Calculated properties

With r²SCAN, we obtain for intermetallic La2NiCu in Amm2, No. 38 a ρλ along the worst axis of 16.3 ×10⁻¹⁶ Ω m².